Computed values

Crystal & Symmetry & System & Functional & Result \\
\hline
tetragonal InNa$_7$S$_3$ & I4/mmm & wavelength: 633, thickness: 10 & PBEsol, from the optical spectrum & intraband plasma energy ħω_p 3.02 eV \\
orthorhombic CaLiSb & Pnma & - & r2SCAN meta-GGA & mass density 3.80 g/cm3; cohesive energy per atom 3.18 eV per atom \\
hexagonal ReMoSc$_2$C$_4$ & P$\bar{6}$m2 & - & DFT (PBEsol) & E$_f$ -0.4 eV per atom \\
cubic ordered Rb$_{0.5}$K$_{0.5}$Sn$_2$ & F$\bar{4}$3m & compare: mixture & DFT (PBEsol) & volume V from the PBE functional revised for solids (PBEsol) 30.88 A^3/atom; formation energy calculated with the PBEsol functional -0.201 eV per atom \\
CaSc2B6 & P6/mmm & - & r²SCAN, from the optical spectrum & intraband plasma energy ħω_p 4.14 eV \\
orthorhombic Pd$_2$TeCl$_2$ & Ibam & - & r²SCAN+rVV10 & E$_f$ -0.6 eV per atom \\
hexagonal Ir$_3$Y$_5$ & P6$_3$/mcm & - & r2SCAN meta-GGA & mass density 9.07 g/cm3; energy above the convex hull of competing phases 49 meV per atom; cohesive energy per atom 6.03 eV per atom; D(E$_F$) 0.59 per eV per atom \\
orthorhombic Rh$_4$Ca$_3$K$_9$Si$_4$ & Fmmm & - & r2SCAN meta-GGA & E$_f$ -0.5 eV per atom \\
tetragonal LiB$_3$ & I4/mcm & - & r2SCAN meta-GGA & mass density 1.76 g/cm3; energy above the convex hull of competing phases -75 meV per atom; cohesive energy per atom 5.31 eV per atom \\
Cs2TeS2 & Cmc21 & - & r²SCAN+rVV10 & stabilisation energy of the polar phase relative to the non-polar reference 80.2 meV per atom; ferroelectric switching barrier 80.2 meV per atom \\
CsCaLu(CN2)F4 & Pnma & - & HSE06 hybrid DFT & calculated minimum direct band gap 5.30 eV \\
orthorhombic WNbInO$_6$ & Imma & - & HSE06 hybrid DFT & calculated band gap 3.3 eV \\